DFT results

When the point defect Ge_P in LiPVO4F (P-1) (site fraction 1/4) is calculated with r2SCAN, the lattice constant a is 5.186 Å, the lattice constant b is 5.322 Å, the lattice constant c is 7.310 Å, the mean distance from the doped site to its 4 nearest neighbours is 1.746 Å and the change in volume per atom is 0.959 %.
We ran MACE-MPA-0 (machine-learned potential) on the point defect V_Ge^{×} (next to 2 Si and 2 Sn) in ordered Sn0.25Si0.25Ge0.5 (Pm) (32-atom cell, chemical potentials of the pure elements) and found that its formation energy is 1.4 eV.
We ran r2SCAN on ZrAuCu4 (F-43m) (remark: doubtful: the average over energy may be far from the value at the Fermi level itself, and can even change the other way) and found that its density of states within about 0.4 eV of the Fermi level is 0.425 states/eV per atom.
We ran r2SCAN+D3(BJ) on the ordered In0.2Ga0.8As(010) surface (Cm) (film 8.1 angstroms in thickness) and found that its electron affinity is 3.9 eV.
We ran SOGGA on a (11-20)-oriented slab of Pt2Zn4AlSi (≈10-Å-thick layer with the outermost Pt substituted by Pd, indices in the ordered crystal's lattice basis) and found that its work function is 4.7 eV.
We ran PBEsol on K substituting for Sr in SrMg6Al2 (P4/mmm) (1 in 4) and found that its substitution energy is 1.5 eV.
When the point defect Ge_Pt^{×} (5-fold site) in Ba2Pt3CuGe4 (P-4m2) (30-atom supercell) is calculated with r2SCAN, the density of states within about 0.4 eV of the Fermi level is 0.457 states/eV per atom.
We ran SOGGA on the LaAg2Sn(10-10) surface (P63/mmc) (film 12.4 angstroms in thickness) and found that its work function is 3.2 eV.
When the point defect Nb_Ta in HfTaSe (P4/nmm) (site fraction 1/8) is calculated with r2SCAN+D3(BJ), the lattice constant a is 3.479 Å, the lattice constant c is 9.787 Å, the mean distance from the doped site to its 14 nearest neighbours is 3.104 Å and the change in volume per atom is 0.112 %.
We ran PBEsol on Mo2Zn9Al3 (P-3m1) and found that its density of states within about 0.4 eV of the Fermi level is 0.273 states/eV per atom.
When the point defect Ru_Al^{×} (next to 4 Al and 4 Ru) in TiRuAl2 (F-43m) (32-atom supercell) is calculated with HSE06, the computed widest gap near the Fermi level is 0.301 eV, the computed gap between filled and empty levels is 0.301 eV, the net spin moment of the cell is 5 μB and the largest spin moment on one atom is 1.790 μB.
When Sc substituting for Ti in LiNbO3-type MgTiO3 (R3c) (1 in 8) is calculated with r2SCAN, the net spin moment of the cell is 1 μB and the largest spin moment on one atom is 0.140 μB.
When HfV8Mo3 (P3m1) is calculated with r2SCAN+rVV10, the density of states within about 0.4 eV of the Fermi level is 0.728 states/eV per atom.
We ran HSE06 on a (010)-oriented slab of ordered Hg0.75Zn0.25S (≈8-Å-thick layer with the outermost S substituted by Te, indices in the ordered crystal's lattice basis) and found that its electron affinity is 3.8 eV.
When the point defect Nb_Pt in PtTe (R-3m) (site fraction 1/14) is calculated with r2SCAN+rVV10, the density of states within about 0.4 eV of the Fermi level is 0.444 states/eV per atom.
When the clinopyroxene CaZnGe2O6(001) surface (C2/c) (film 7.9 angstroms in thickness) is calculated with HSE06, the ionization energy is 7.6 eV.